DFT results

With DFT (r2SCAN), we obtain for Ni substituting for V in alpha-V2O5 (Pmmn) (1 in 8) a total magnetization of the cell of 1 Bohr magnetons and a largest on-site spin moment of 0.838 Bohr magnetons.

With DFT-PBEsol, we obtain for vanadium at the zirconium position in rhombohedral Na2 O6 Te1 Zr1 (#148) (site fraction 1/4) a total magnetization of the cell of 0.999 Bohr magnetons and a largest on-site spin moment of 0.913 Bohr magnetons.

Calculations on a neutral O vacancy (site 2 of 4) in ZnV2O4 (R3m) (28-atom cell) with WC yield a total magnetization of the cell of 16 Bohr magnetons and a largest on-site spin moment of 2.053 Bohr magnetons.

Calculations on the P_{S} defect (site 3 of 3) in hexagonal Al1 La3 Mg1 S7 (#173) (site fraction 1/14) with optB88-vdW yield a total magnetization of the cell of 1 Bohr magnetons and a largest on-site spin moment of 0.550 Bohr magnetons.

Calculations on the Fe_{Li} defect (site 1 of 2) in hexagonal lithium peroxide (site fraction 1/36) with TASK yield a total magnetization of the cell of 5 Bohr magnetons and a largest on-site spin moment of 3.812 Bohr magnetons.

With PBEsol+D3, we obtain for Cu substituting for Mg in Rb2MgZn2Se4 (C2/m) (1 in 4) a total magnetization of the cell of 1 Bohr magnetons and a largest on-site spin moment of 0.281 Bohr magnetons.

With DFT-PBEsol, we obtain for the As_{Ge} defect in tetragonal Fe2 Ge2 Y1 (#139) (10% As-doped) (remark: doubtful) a total magnetization of the cell of 2.585 Bohr magnetons.

With DFT-PBEsol, we obtain for the neutral V_{N} defect (site 2 of 8) in monoclinic ordered Sc₀.₃₇₅In₀.₁₂₅Al₀.₅N (#6) (periodic cell with 48 atoms) a total magnetization of the cell of 1 Bohr magnetons and a largest on-site spin moment of 0.099 Bohr magnetons.

With r2SCAN0, we obtain for the Bi_{Se} defect (site 2 of 3) in triclinic ordered RbSbS₀.₅Se₁.₅ (#1) (site fraction 1/12) a total magnetization of the cell of 1 Bohr magnetons and a largest on-site spin moment of 0.398 Bohr magnetons.

With r2SCAN+rVV10, we obtain for the Zn_{Co} defect in rhombohedral Co1 F6 Os1 (#148) (site fraction 1/4) a total magnetization of the cell of 17 Bohr magnetons and a largest on-site spin moment of 2.703 Bohr magnetons.

With PBEsol+U, we obtain for the Ru_{Fe} defect in monoclinic Al2 Fe1 Li1 O6 (#12) (site fraction 1/5) (remark: not the ground state) a total magnetization of the cell of 15 Bohr magnetons and a largest on-site spin moment of 2.899 Bohr magnetons.

Calculations on the neutral Al_{Ti} defect in monoclinic Al2 Cl8 Ti1 (#15) (periodic cell with 44 atoms) with HLE16 yield a total magnetization of the cell of 7 Bohr magnetons and a largest on-site spin moment of 1.839 Bohr magnetons.

Calculations on the Sb_{O} defect in orthorhombic disilicon dinitride oxide (Si₂N₂O) (#36) (25% Sb-doped) with DFT (r2SCAN) yield a total magnetization of the cell of 1 Bohr magnetons and a largest on-site spin moment of 0.324 Bohr magnetons.

Calculations on the P_{Te} defect in rhombohedral Bi1 K1 S1 Te1 (#160) (site fraction 1/7) with r2SCAN+D4 (remark: doubtful: the moment doesn't fit the electron count, so bands are partly filled on this k-mesh) yield a total magnetization of the cell of 0.803 Bohr magnetons and a largest on-site spin moment of 0.079 Bohr magnetons.

With rVV10, we obtain for the P_{O} defect (3-fold site) in monoclinic H3 Li1 O2 (#12) (site fraction 1/16) a total magnetization of the cell of 1 Bohr magnetons and a largest on-site spin moment of 0.113 Bohr magnetons.

Calculations on the neutral Cuᵢ defect in trigonal Se2 Te1 Zn3 (#156) (periodic cell with 24 atoms) with TM (remark: doubtful) yield a total magnetization of the cell of 0.008 Bohr magnetons and a largest on-site spin moment of 0.001 Bohr magnetons.